r²SCAN+rVV10 gives SiH(NMe2)3 adsorbed on bare MgO(100) (molecular adsorption, coverage 0.71 nm⁻²) a d_min(N_ads-Mg_surf) of 2.52 Å, a largest change in Si-N bond length on adsorption of 0.060 Å, a largest change in C-N bond length on adsorption of 0.030 Å and a largest change in C-H bond length on adsorption of -0.010 Å.